Computed values

Compound & Space group & System & Functional & Remark & Result \\
\hline
NbCoSi & #216 & - & DFT (r2SCAN) & - & lattice parameter a 5.595 Å; volumetric mass density 6.822 g cm⁻³; average distance from each atom to its closest neighbor 2.423 Å; minimum distance from Si to its nearest neighbors 2.423 Å; largest Si–ligand distance in the first coordination shell 2.423 Å \\
B1 MgSe & - & - & WC & doubtful: it includes the strain energy of another functional's geometry & energy per atom referenced to the NiAs-type structure -11.12 meV/atom \\
Ca$_2$Zn$_3$STe$_4$ & #160 & - & DFT (r2SCAN) & - & volumetric mass density 4.293 g cm⁻³; average distance from each atom to its closest neighbor 2.675 Å; lattice parameter a 4.421 Å; unit-cell edge length c 56.12 Å; Ca-site bond length averaged over the 4 nearest neighbours 2.854 Å \\
Hg$_3$ZnS$_3$Se & #156 & - & hybrid DFT (HSE06) & - & computed band-gap energy 0.5 eV \\
Sn$_2$Ge$_2$S$_3$Se & #8 & +1% biaxial strain in the (001) plane & DFT (PBEsol) & - & strain along the (001) plane normal -0.647 % \\
TiHfSSe$_3$ & #156 & at 0.5 GPa & r²SCAN+rVV10 & - & volume 23 A^3/atom \\
Mo$_2$WRu$_3$Ni$_6$ & #12 & -3.6% biaxial strain in the (001) plane, other dimensions held & DFT (r2SCAN) & - & average distance from each atom to its closest neighbor 2.474 Å; minimum distance from Ru to its nearest neighbors 2.475 Å; largest Ru–ligand distance in the first coordination shell 2.591 Å \\
NbTa2Mo & F-43m & - & DFT (r2SCAN) & - & formation energy per atom -0.1 eV per atom \\
CaMgHf2O6 & Imm2 & - & DD-PBE0 & - & computed minimum direct band gap 6.159 eV \\
IrAlS & #31 & - & DFT (PBEsol) & - & S-wave velocity of the polycrystalline material 3.041 km s⁻¹; θ$_D$ from elastic constants 400.8 K \\
LaCuGe$_3$ & #107 & - & DFT-LDA & - & formation energy per atom -0.5 eV per atom \\
Mg2V3O8 & P63mc & on the lattice of Mg2Mo3O8 & DFT (r2SCAN) & - & magnetization M 0.2 μB/atom \\
BaCaSb2N2 & P-4m2 & - & DFT (r2SCAN) & doubtful: two programs disagree under PBEsol & ω$_p$ ∥ c 1.617 eV; product of resistivity and electron mean free path along the c direction 90.03 10⁻¹⁶ Ω m² \\
BeMn$_3$Se$_4$ & #160 & - & AM05 & not the ground state & magnetization M 1.9 μB/atom \\
SrCuIn$_2$Sn & #107 & - & r²SCAN+rVV10 & doubtful: it includes the strain energy of another functional's geometry & formation energy per atom -0.4 eV per atom \\
Hf$_2$SnSe$_4$Te$_2$ & #156 & - & DFT-LDA & - & average DOS within approximately ±0.2 eV of the Fermi level 0.191 states/eV per atom \\